{"formula": "step in which adsorbed CH3C(CH2)C(CH2)(CH3)O and adsorbed O react to give adsorbed CH3C(CH)C(CH2)(CH3)O and adsorbed OH on Ru(0001)", "xc": "RPBE//rev-vdW-DF2", "remark": "not checked against measurements", "energy of reaction with all species adsorbed separately [eV]": 0.51}